Calculated properties

* orthorhombic In$_{2}$Li$_{2}$N$_{8}$Nb$_{3}$Ta [C222]: DFT-PBEsol ΔE$_{mix}$ vs. I$\bar{4}$m2 LiInTa$_{2}$N$_{4}$ and I$\bar{4}$m2 LiInNb$_{2}$N$_{4}$ -9.955 meV atom⁻¹